Simulation summary

| compound | symmetry | theory | result |
|---|---|---|---|
| tetragonal ordered Hf0.5Zr0.5Rh3 | P4/mmm, #123 | r2SCAN meta-GGA | minimum hafnium–rhodium bond distance d_min 2.76 Å; first-neighbor distance r(Rh–Rh) 2.76 Å; minimum zirconium–rhodium bond distance d_min 2.77 Å |
| AgBe4SbO7 | P63mc | r2SCAN + spin-orbit coupling | hole-band spin splitting 0.00 meV; conduction-band spin splitting 0.00 meV |
| SrCaGe2O6 | C2/c | HSE06 hybrid DFT | computed Eg (direct) 4.84 eV; computed energy gap including spin-orbit interaction 4.72 eV |
| monoclinic AcCeRb2S4 | P2/m, #10 | r2SCAN+rVV10 | magnetization 0.047 T |